DFT results

Task: estimate the r²SCAN result for recoil-free γ-ray resonance absorption by iridium-193 in Ge₂Ir₂Y (I4/mmm, tetragonal).
Answer: quadrupole splitting (Ir) -0.60 mm/s, field gradient Vzz (Ir) -3.90 ×10²¹ V/m² and field gradient's asymmetry (Ir) 0.00

Q: What does r2SCAN+SOC give for Fe₃Hf₂Pt (P6₃/mmc, hexagonal)?
A: The magnetic anisotropy constant is -2.75 MJ/m³ and the magnetic anisotropy energy is -0.52 meV per magnetic atom.

Task: estimate the r2SCAN+SOC result for CrPS₄ (C2/m, monoclinic).
Answer: orbital moments (spins along [0.16 0.07 1], Cr) -0.017 μB and orbital moments (spins along [1 0.05 0.18], Cr) -0.011 μB

Task: estimate the r²SCAN result for Fe₃Ge₄IrLa₂ (P-4m2, tetragonal).
Answer: quadrupole coupling size (Ir) 16.5 MHz and highest NQR line (Ir) 9.31 MHz